Calculated properties

Crystal	System	Theory	Remark	Quadrupole coupling C_Q of ⁶⁷Zn [MHz]
InGaZnO₄ (amorphous, low density, 5.24 g/cm³)	Zn atom (bonded to 4 O; 2.96 Å from the defect) at interstitial H (charge -1; as H on metal; nearest metals Ga at 1.5 Å, Ga at 2.8 Å, Zn at 3.0 Å, Ga at 3.1 Å and Zn at 3.7 Å)	LAK on r²SCAN geometries	such values missed their lab check; a learned potential made the glass; usually not the lowest form at this charge	32.8